DFT results

copper thiogallate (#115), with the lattice vectors of CuGaSe2 / r²SCAN+D3(BJ) / calculated E_g: 0.19 eV [expt.: unstrained CuGaS2 (I-42d): band gap = 2.53 eV]